When BaU2O7 (space group I41/amd) is calculated with r²SCAN, the ωLO,max is 812 cm^-1.
We ran r²SCAN on BiInO3 (space group R3c) (remark: signs depend on the cell's orientation) and found that its 13 component of the linear electro-optic tensor r is 10.3 pm/V, its 51 component of the linear electro-optic tensor r is 10.2 pm/V, its 33 component of the linear electro-optic tensor r is 9.64 pm/V and its 22 component of the linear electro-optic tensor r is 5.45 pm/V.
We ran PBEsol+SOC on ThCoGa (space group P6̄2m, #189) and found that its plasma energy ħω_p is 3.0 eV, its root-mean-square Fermi velocity is 0.31 ×10⁶ m/s, its electronic density of states N(EF) for both spin directions is 0.66 per eV per atom, its λ is 0.38, its electron-phonon coupling parameter for transport is 0.38 and its energy below which phonons contribute 50% of the transport coupling constant λtr is 14 meV.
When VCoAs (space group Pnma, #62) (for T = 300 K) is calculated with r²SCAN, the median phonon MFP for thermal transport is 37 nm, the median heat-carrier speed is 3.2 km/s and the κ-weighted median phonon relaxation time is 11 ps.